DFT results

| crystal | symmetry | theory | result |
|---|---|---|---|
| Mg₃Ni₇As₄ | C2/m | r2SCAN | unscreened free-carrier plasma energy ħω_p 3.02 eV; lowest bare plasma energy over all polarisations 2.40 eV; lowest plasmon energy 18.04 eV; solar-weighted absorptance of an optically thick sample 44 %; daylight transmittance of a 10 nm film 30 %; spectral width of the hyperbolic regime 0.00 eV |
| Ta₂MoS₆ | C2/m | r2SCAN+rVV10 | unscreened free-carrier plasma energy ħω_p 1.54 eV; lowest bare plasma energy over all polarisations 0.87 eV; lowest plasmon energy 21.77 eV; solar-weighted absorptance of an optically thick sample 64 %; daylight transmittance of a 10 nm film 32 %; spectral width of the hyperbolic regime 0.30 eV |
| CaNi₂RhB | P4/mmm | r2SCAN | unscreened free-carrier plasma energy ħω_p 2.42 eV; lowest bare plasma energy over all polarisations 2.13 eV; lowest plasmon energy 14.26 eV; plasmonic quality factor −ε_1/ε_2 at 633 nm 0.48; solar-weighted absorptance of an optically thick sample 40 %; daylight transmittance of a 10 nm film 25 % |
| TaPt₅Zn₄ | P4/mmm | r2SCAN | unscreened free-carrier plasma energy ħω_p 5.88 eV; lowest bare plasma energy over all polarisations 5.78 eV; plasmonic quality factor −ε_1/ε_2 at 633 nm 0.31; solar-weighted absorptance of an optically thick sample 35 %; daylight transmittance of a 10 nm film 25 %; spectral width of the hyperbolic regime 0.00 eV |
| CaAu₂In₂ | P2₁/m | r2SCAN | unscreened free-carrier plasma energy ħω_p 4.28 eV; lowest bare plasma energy over all polarisations 3.28 eV; lowest plasmon energy 10.55 eV; plasmonic quality factor −ε_1/ε_2 at 633 nm 0.47; solar-weighted absorptance of an optically thick sample 35 %; daylight transmittance of a 10 nm film 21 % |
| CaIr₆In₆ | Immm | r2SCAN | unscreened free-carrier plasma energy ħω_p 3.86 eV; lowest bare plasma energy over all polarisations 2.37 eV; lowest plasmon energy 13.81 eV; plasmonic quality factor −ε_1/ε_2 at 633 nm 0.05; solar-weighted absorptance of an optically thick sample 40 %; daylight transmittance of a 10 nm film 28 % |
| PdAu₆Al₂ | C2/m | r2SCAN | unscreened free-carrier plasma energy ħω_p 6.31 eV; lowest bare plasma energy over all polarisations 5.67 eV; plasmonic quality factor −ε_1/ε_2 at 633 nm 1.1; solar-weighted absorptance of an optically thick sample 28 %; daylight transmittance of a 10 nm film 36 %; spectral width of the hyperbolic regime 0.00 eV |
| Ba₃Pt₂Ga₄ | C2/m | r2SCAN | unscreened free-carrier plasma energy ħω_p 2.98 eV; lowest bare plasma energy over all polarisations 1.86 eV; lowest plasmon energy 10.46 eV; plasmonic quality factor −ε_1/ε_2 at 633 nm 0.27; solar-weighted absorptance of an optically thick sample 45 %; daylight transmittance of a 10 nm film 35 % |
| Zr₂Pd₃Zn | P4mm | r2SCAN | unscreened free-carrier plasma energy ħω_p 3.53 eV; lowest bare plasma energy over all polarisations 2.86 eV; lowest plasmon energy 11.57 eV; solar-weighted absorptance of an optically thick sample 51 %; daylight transmittance of a 10 nm film 25 %; spectral width of the hyperbolic regime 0.00 eV |
| La3Rh4Sb4 | Immm | r2SCAN | unscreened free-carrier plasma energy ħω_p 2.36 eV; lowest bare plasma energy over all polarisations 2.19 eV; lowest plasmon energy 13.68 eV; solar-weighted absorptance of an optically thick sample 52 %; daylight transmittance of a 10 nm film 28 %; spectral width of the hyperbolic regime 0.00 eV |
| YRhAl₄ | Cmcm | r2SCAN | unscreened free-carrier plasma energy ħω_p 4.46 eV; lowest bare plasma energy over all polarisations 2.68 eV; lowest plasmon energy 15.91 eV; plasmonic quality factor −ε_1/ε_2 at 633 nm 0.18; solar-weighted absorptance of an optically thick sample 39 %; daylight transmittance of a 10 nm film 22 % |
| Y₃RhPt₂Zn₂Sn | Amm2 | r2SCAN | unscreened free-carrier plasma energy ħω_p 3.45 eV; lowest bare plasma energy over all polarisations 2.64 eV; lowest plasmon energy 13.64 eV; plasmonic quality factor −ε_1/ε_2 at 633 nm 0.03; solar-weighted absorptance of an optically thick sample 42 %; daylight transmittance of a 10 nm film 33 % |
| Sc₄PdGe₃ | Pmm2 | r2SCAN | unscreened free-carrier plasma energy ħω_p 2.99 eV; lowest bare plasma energy over all polarisations 1.93 eV; lowest plasmon energy 15.26 eV; solar-weighted absorptance of an optically thick sample 47 %; daylight transmittance of a 10 nm film 32 %; spectral width of the hyperbolic regime 0.00 eV |
| HfZrRhCu | F4̄3m | r2SCAN | unscreened free-carrier plasma energy ħω_p 4.77 eV; lowest plasmon energy 14.49 eV; plasmonic quality factor −ε_1/ε_2 at 633 nm 0.37; solar-weighted absorptance of an optically thick sample 38 %; daylight transmittance of a 10 nm film 42 %; absorptive part ε_2 of the interband dielectric function averaged from 800 to 2500 nm 47 |
| Ca₂Ni₄ZnAs₃ | P4̄m2 | r2SCAN | unscreened free-carrier plasma energy ħω_p 4.04 eV; lowest bare plasma energy over all polarisations 3.41 eV; lowest plasmon energy 15.63 eV; plasmonic quality factor −ε_1/ε_2 at 633 nm 0.29; solar-weighted absorptance of an optically thick sample 43 %; daylight transmittance of a 10 nm film 38 % |
| Ca₂MgPt₃Zn₄ | P4̄m2 | r2SCAN | unscreened free-carrier plasma energy ħω_p 4.27 eV; lowest bare plasma energy over all polarisations 3.75 eV; lowest plasmon energy 11.45 eV; plasmonic quality factor −ε_1/ε_2 at 633 nm 0.57; solar-weighted absorptance of an optically thick sample 32 %; daylight transmittance of a 10 nm film 30 % |
| Au4GeBi | F-43m | r2SCAN | unscreened free-carrier plasma energy ħω_p 4.37 eV; lowest plasmon energy 11.87 eV; plasmonic quality factor −ε_1/ε_2 at 633 nm 0.01; solar-weighted absorptance of an optically thick sample 40 %; daylight transmittance of a 10 nm film 20 %; absorptive part ε_2 of the interband dielectric function averaged from 800 to 2500 nm 40 |
| V₆CoAu | Pm3̄ | r2SCAN | unscreened free-carrier plasma energy ħω_p 2.47 eV; lowest bare plasma energy over all polarisations 2.35 eV; lowest plasmon energy 11.43 eV; plasmonic quality factor −ε_1/ε_2 at 633 nm 0.32; solar-weighted absorptance of an optically thick sample 33 %; daylight transmittance of a 10 nm film 13 % |
| TaIr₂Ge₂ | Pnnm | r2SCAN | unscreened free-carrier plasma energy ħω_p 1.88 eV; lowest bare plasma energy over all polarisations 0.70 eV; lowest plasmon energy 23.47 eV; solar-weighted absorptance of an optically thick sample 51 %; daylight transmittance of a 10 nm film 19 %; spectral width of the hyperbolic regime 0.14 eV |
| Ca₂Pd₃AgAl₄ | P4̄m2 | r2SCAN | unscreened free-carrier plasma energy ħω_p 5.22 eV; lowest bare plasma energy over all polarisations 4.37 eV; lowest plasmon energy 11.97 eV; plasmonic quality factor −ε_1/ε_2 at 633 nm 1.5; solar-weighted absorptance of an optically thick sample 23 %; daylight transmittance of a 10 nm film 39 % |
| Mg₃InBi | Cmcm | r2SCAN+rVV10 | unscreened free-carrier plasma energy ħω_p 4.78 eV; lowest bare plasma energy over all polarisations 4.14 eV; lowest plasmon energy 12.56 eV; plasmonic quality factor −ε_1/ε_2 at 633 nm 0.64; solar-weighted absorptance of an optically thick sample 29 %; daylight transmittance of a 10 nm film 17 % |
| Mo2Ni5Ir2 | P-1 | r2SCAN | unscreened free-carrier plasma energy ħω_p 3.20 eV; lowest bare plasma energy over all polarisations 2.95 eV; plasmonic quality factor −ε_1/ε_2 at 633 nm 0.03; solar-weighted absorptance of an optically thick sample 32 %; daylight transmittance of a 10 nm film 10 %; spectral width of the hyperbolic regime 0.00 eV |
| Ca₂TiTaN₄ | P2/m | r2SCAN | unscreened free-carrier plasma energy ħω_p 4.24 eV; lowest bare plasma energy over all polarisations 3.92 eV; lowest plasmon energy 1.39 eV; onset of interband transitions 1.41 eV; spectral width of the transmission window above the plasmon 0.02 eV; solar-weighted absorptance of an optically thick sample 60 % |
| Ni₂IrTe₆ | P3̄1m | r2SCAN+rVV10 | unscreened free-carrier plasma energy ħω_p 4.07 eV; lowest bare plasma energy over all polarisations 3.45 eV; lowest plasmon energy 18.91 eV; plasmonic quality factor −ε_1/ε_2 at 633 nm 0.06; solar-weighted absorptance of an optically thick sample 42 %; daylight transmittance of a 10 nm film 24 % |
| IrIn4S2 | C2/m | r2SCAN+rVV10 | unscreened free-carrier plasma energy ħω_p 2.66 eV; lowest bare plasma energy over all polarisations 1.07 eV; lowest plasmon energy 14.07 eV; onset of interband transitions 0.40 eV; solar-weighted absorptance of an optically thick sample 59 %; daylight transmittance of a 10 nm film 48 % |
| SrCaCu₄ | Immm | r2SCAN | unscreened free-carrier plasma energy ħω_p 5.32 eV; lowest bare plasma energy over all polarisations 4.38 eV; lowest plasmon energy 7.29 eV; plasmonic quality factor −ε_1/ε_2 at 633 nm 0.59; solar-weighted absorptance of an optically thick sample 36 %; daylight transmittance of a 10 nm film 38 % |
| BiSn₂S₄ | R3̄m | r2SCAN+rVV10 | unscreened free-carrier plasma energy ħω_p 2.80 eV; lowest bare plasma energy over all polarisations 2.66 eV; lowest plasmon energy 0.99 eV; spectral width of the transmission window above the plasmon 0.00 eV; solar-weighted absorptance of an optically thick sample 60 %; daylight transmittance of a 10 nm film 26 % |
| Mg₂PdGa | P6₃/mmc | r2SCAN | unscreened free-carrier plasma energy ħω_p 5.94 eV; lowest bare plasma energy over all polarisations 3.49 eV; lowest plasmon energy 14.13 eV; plasmonic quality factor −ε_1/ε_2 at 633 nm 0.16; solar-weighted absorptance of an optically thick sample 36 %; daylight transmittance of a 10 nm film 26 % |
| Sc3Ni4Ga2 | C2/m | r2SCAN | unscreened free-carrier plasma energy ħω_p 3.61 eV; lowest bare plasma energy over all polarisations 2.59 eV; lowest plasmon energy 13.97 eV; solar-weighted absorptance of an optically thick sample 41 %; daylight transmittance of a 10 nm film 26 %; spectral width of the hyperbolic regime 0.00 eV |
| SrCa2Mg | P4/mmm | r2SCAN | unscreened free-carrier plasma energy ħω_p 4.26 eV; lowest bare plasma energy over all polarisations 4.16 eV; lowest plasmon energy 8.71 eV; plasmonic quality factor −ε_1/ε_2 at 633 nm 1.8; solar-weighted absorptance of an optically thick sample 28 %; daylight transmittance of a 10 nm film 60 % |
| ScMgNiZn | F4̄3m | r2SCAN | unscreened free-carrier plasma energy ħω_p 5.50 eV; lowest plasmon energy 13.13 eV; plasmonic quality factor −ε_1/ε_2 at 633 nm 0.50; solar-weighted absorptance of an optically thick sample 36 %; daylight transmittance of a 10 nm film 43 %; absorptive part ε_2 of the interband dielectric function averaged from 800 to 2500 nm 33 |
| Mn₂Si | P6₃/mmc | r2SCAN | unscreened free-carrier plasma energy ħω_p 4.39 eV; lowest bare plasma energy over all polarisations 3.95 eV; lowest plasmon energy 19.97 eV; plasmonic quality factor −ε_1/ε_2 at 633 nm 0.01; solar-weighted absorptance of an optically thick sample 44 %; daylight transmittance of a 10 nm film 27 % |